DFT results

formula; functional; remark; log10 of the backward rate constant in site⁻¹ s⁻¹ at 300 °C and unit coverages
CNH2* → NH2* + C* on Al/Co-terminated CoAl(110); harmonic transition-state theory on rev-vdW-DF2; this method missed its lab check on barriers; 2.5
CNH* → NH* + C* on Si/Ti-terminated Ti5Si3(0001); harmonic transition-state theory on optB88-vdW//rev-vdW-DF2; "the same calculation in rev-vdW-DF2 missed its lab check on barriers; the program warned about an electronic state; an adsorbed atom has sunk below the surface; no saddle was found on the path"; -16.8